Formula & Symmetry & Method & Remark & ΔH$_{mix}$ relative to FeRhGe (P-62m) and FeRhSi (P-62m) [meV atom⁻¹] \\
\hline
Rh$_3$Fe$_3$SiGe$_2$ & P-6 & SevenNet-l3i5 (machine-learned potential) & doubtful: the cell and its end members may not have kept one structure & 17.50 \\